Simulation summary

Crystal & Symmetry & Case & Method & Remark & m*$_{DOS}$,e (HSE06) [m_e] \\
\hline
As1 Ga1 N4 Zn2 & I-4 & - & HSE06 with spin-orbit coupling where it matters, at 300 K & - & 0.22 \\
Be4 O7 Te1 & F-43m & - & HSE06 with spin-orbit coupling where it matters, at 300 K & - & 0.34 \\
O8 Ti1 W2 & C2/c & - & HSE06 with spin-orbit coupling where it matters, at 300 K & - & 2.78 \\
Ba8 In8 O19 & Cm & - & HSE06 with spin-orbit coupling where it matters, at 300 K & - & 0.54 \\
La1 O4 Ta1 & P4/nbm & - & HSE06 with spin-orbit coupling where it matters, at 300 K & - & 1.41 \\
clinopyroxene CaMgSi$_2$O$_6$ & - & - & HSE06 with spin-orbit coupling where it matters, at 300 K & - & 0.44 \\
Be1 Ge1 N2 & Pmc2$_1$ & - & HSE06 with spin-orbit coupling where it matters, at 300 K & - & 0.31 \\
spinel ZnGa2O4 & Fd-3m & - & HSE06 with spin-orbit coupling where it matters, at 300 K & - & 0.28 \\
O6 Ra1 Sr1 Ti2 & P4/mmm & - & HSE06 with spin-orbit coupling where it matters, at 300 K & - & 1.84 \\
Ba3 Ga3 Nb1 O14 Si2 & P321 & - & HSE06 with spin-orbit coupling where it matters, at 300 K & - & 1.87 \\
DyNbO4 & I41/a & - & HSE06 with spin-orbit coupling where it matters, at 300 K & without spin-orbit coupling & 8.99 \\
Al1 Ge1 O3 & P-31m & - & HSE06 with spin-orbit coupling where it matters, at 300 K & - & 0.43 \\
Ba6 Ga2 O10 & I4/m & carriers: electrons & HSE06 with spin-orbit coupling where it matters, at 300 K & - & 2.47 \\
hexagonal Al$_4$SiC$_4$ & - & - & HSE06 with spin-orbit coupling where it matters, at 300 K & - & 0.75 \\
Be1 N4 Si2 Zn1 & Pc & - & HSE06 with spin-orbit coupling where it matters, at 300 K & - & 0.41 \\
Al3 Ga1 N4 & Cm & - & HSE06 with spin-orbit coupling where it matters, at 300 K & - & 0.29 \\